DFT results

r²SCAN+rVV10 run on amorphous MoO3 with 4.1 OH per nm² (a model of molybdenum's native oxide), reaction [C2H3O2]* + Hf(NMe2)4 → NMe2* + [C2H3O2]Hf(NMe2)3* (Hf(NMe2)4 = tetrakis(dimethylamido)hafnium) at a full inhibitor layer of acetic acid (bound by AcOH + OH* → C2H3O2* + H2O; 4.1 per nm²), less one molecule per cell,, 1.46 nm² cell (remark: not checked against measurements; a structure isn't fully relaxed; from a constrained structure, not a true saddle; one patch of a glass that a learned potential made; the reference layer relaxed to a lower form) finished: energy of the transition state with respect to the separated reactants = -1.32 eV
r²SCAN with a full core hole run on amorphous mixed oxide of indium, gallium and zinc in the atomic proportions 4:2:3, O atom (neighbours In at 2.05 Å (which has 5 O), In at 2.10 Å (5 O), In at 2.11 Å (6 O)), sample 2, generated by quenching, no defect introduced, smeared by 1 eV, energy axis anchored to the peak position measured for ZnO (remark: not checked against measurements; a learned potential made the glass) finished: absolute height of the 1st of 2 peaks in the oxygen K-edge absorption spectrum = 1.05 Mb, oxygen K-edge photoabsorption cross section at peak 2 of 2 = 0.71 Mb